{"formula": "LuAsO4", "sg": "I41/a", "xc": "r2SCANh", "formation energy per atom [eV/atom]": -2.60}
{"formula": "CsLiCdS₂", "sg": "#156", "xc": "DFT-r2SCAN", "computed min. direct gap [eV]": 2.09}
{"formula": "InSbTe₂", "sg": "#166", "xc": "r2SCAN+rVV10", "mean atomic volume [Å3/atom]": 31.3}
{"formula": "Ag2Se", "sg": "P4212", "xc": "DFT-r2SCAN", "formation energy per atom [eV/atom]": -0.12, "expt.": "Ag2Se (P212121): formation enthalpy -9 kcal/mol (298 K)"}
{"formula": "AgUF₆", "sg": "#132", "xc": "DFT-r2SCAN", "mean atomic volume [Å3/atom]": 15.0}
{"formula": "LiZnVF₇", "sg": "#2", "xc": "r2SCAN+U", "mean atomic volume [Å3/atom]": 11.1}
{"formula": "Li₃V₂O₅", "sg": "#2", "xc": "r2SCAN+U", "computed min. direct gap [eV]": 0.93}
{"formula": "Si₂ON₂", "sg": "#61", "xc": "DFT-PBE", "magnetic moment [μB per atom]": 0.00}
{"formula": "LiGaRh₄O₈", "sg": "#216", "xc": "DFT-r2SCAN", "remark": "the magnetic order is undecided", "magnetic moment [μB per atom]": 0.00}
{"formula": "Mn₄SbTe₃", "sg": "#215", "xc": "DFT-r2SCAN", "mass per unit volume [g cm⁻³]": 4.83, "crystal binding energy relative to isolated atoms [eV/atom]": 3.16, "density of states at the Fermi level [per eV per atom]": 0.571}
{"formula": "NaCl-type CsH", "xc": "DFT-r2SCAN", "computed min. direct gap [eV]": 2.69, "expt.": "band gap 4.4 eV (at zero pressure)"}
{"formula": "GdCuGa₃", "sg": "#107", "xc": "r2SCAN+rVV10", "remark": "the magnetic order is undecided", "highest magnetic moment on any atom [μ_B]": 7.09, "saturation magnetic polarisation Js [T]": 0.94, "magnitude of the spin polarization at the Fermi level [%]": 16, "energy gain of the FM state over the most stable alternative spin configuration [meV per magnetic atom]": 2}